DFT results

| compound | space group | method | result |
|---|---|---|---|
| TiNb$_{2}$Zn | No. 99 | DFT-r2SCAN | interband ε2 (0.5 eV) 108; interband ε2 (0.75 eV) 54; interband ε2 (1 eV) 42; interband ε2 (1.25 eV) 34; interband ε2 (1.5 eV) 31; interband ε2 (2 eV) 24 |
| TiRhZn | No. 164 | DFT-r2SCAN | interband ε2 (3 eV) 17; interband ε2 (5 eV) 11 |
| Pt$_{5}$ZnGe | No. 123 | DFT-r2SCAN | interband ε2 (0.5 eV) 57; interband ε2 (0.75 eV) 38; interband ε2 (1 eV) 25; interband ε2 (1.25 eV) 36; interband ε2 (1.5 eV) 41; interband ε2 (2 eV) 24 |
| LaAgGa | No. 187 | DFT-r2SCAN | interband ε2 (0.5 eV) 44; interband ε2 (0.75 eV) 37; interband ε2 (1 eV) 39; interband ε2 (1.25 eV) 24; interband ε2 (1.5 eV) 28; interband ε2 (2 eV) 19 |
| NbWIr2 | P4/mmm | DFT-r2SCAN | interband ε2 (0.5 eV) 30; interband ε2 (0.75 eV) 15; interband ε2 (1 eV) 11; interband ε2 (1.25 eV) 13; interband ε2 (1.5 eV) 17; interband ε2 (2 eV) 26 |
| BaIrZn$_{2}$ | No. 63 | DFT-r2SCAN | interband ε2 (0.5 eV) 38; interband ε2 (0.75 eV) 27; interband ε2 (1 eV) 24; interband ε2 (1.25 eV) 17; interband ε2 (1.5 eV) 20; interband ε2 (2 eV) 17 |
| CaLaPt2 | Amm2 | DFT-r2SCAN | interband ε2 (3 eV) 15; interband ε2 (5 eV) 6.9 |
| MgNbNi$_{6}$ | No. 123 | DFT-r2SCAN | interband ε2 (0.5 eV) 28; interband ε2 (0.75 eV) 38; interband ε2 (1 eV) 51; interband ε2 (1.25 eV) 54; interband ε2 (1.5 eV) 49; interband ε2 (2 eV) 38 |